K2NbCl4F2 (space group C2/m) by hybrid DFT (HSE06) → calculated bandgap 2.57 eV
CaPd<sub>4</sub>Cu<sub>2</sub> (space group I4/mmm, No. 139) by DFT (r2SCAN) → main component V<sub>zz</sub> of the EFG tensor at Ca 0.59 ×10²¹ V/m², η of the EFG at Ca 0.00, Ca quadrupolar coupling constant C<sub>Q</sub> (absolute value) 0.584 MHz, max. NQR freq. (Ca) 0.125 MHz, main component V<sub>zz</sub> of the EFG tensor at Pd 6.00 ×10²¹ V/m², η of the EFG at Pd 0.47
ScZrZn<sub>4</sub> (space group F-43m, No. 216) by DFT (r2SCAN) → plasma frequency 3.99 eV, rms Fermi velocity ⟨v_F²⟩^(1/2) 4.26 ×10⁵ m/s, ρ<sub>0λ</sub> product 14.7 ×10⁻¹⁶ Ω m², spin polarization of the current -20 %
NaMnF<sub>3</sub> (space group R3c, No. 161) by hybrid DFT (HSE06) → size of the largest magnetic moment inside any manganese atomic sphere 4.25 μ_B
Ag<sub>2</sub>Al<sub>2</sub>Se<sub>3</sub>S (space group C2, No. 5) by DFT (r2SCAN) → m<sub>e</sub>* 0.19 m_0
ScTa<sub>4</sub>Fe<sub>5</sub> (space group P4/mmm, No. 123) by DFT (r2SCAN) → total DOS at the Fermi energy calculated with SOC 0.69 per eV per atom, SOC-corrected cohesive energy 5.76 eV/atom
Cs<sub>4</sub>PmAc<sub>3</sub>S<sub>8</sub> (space group R-3m, No. 166) by hybrid DFT (HSE06) (remark: 4f levels left out) → calculated bandgap 3.40 eV
HfZrCo<sub>2</sub> (space group P4/mmm, No. 123) by DFT (r2SCAN) → total DOS at the Fermi energy calculated with SOC 0.45 per eV per atom, SOC-corrected cohesive energy 5.59 eV/atom
C<sub>23</sub>H<sub>14</sub>Br<sub>2</sub>O (space group P-1, No. 2) by r2SCAN+rVV10 → E(VB) − E(VB−1) 0.05 eV
La<sub>2</sub>PdAl<sub>7</sub> (space group P-4m2, No. 115) by DFT (r2SCAN) → spectral width of the hyperbolic regime 0.00 eV, interband ε<sub>2</sub> averaged over 800–2500 nm 48
C<sub>18</sub>H<sub>15</sub>FN<sub>2</sub>O<sub>2</sub> (space group P-1, No. 2) by r2SCAN + SOC → valence-band spin-splitting energy 0.00 meV, k-linear spin-splitting coefficient of the valence band 0.00 eV Å, conduction-band spin splitting 0.00 meV, coefficient α of the linear-in-k spin splitting in the conduction band 0.00 eV Å
Ag4SiSe4 (space group Cm) by DFT (r2SCAN) → hole effective mass at 14° from the c axis 0.94 m_0, b-axis hole effective mass 1.6 m_0, m<sub>h</sub>* (14° from a*) 3.9 m_0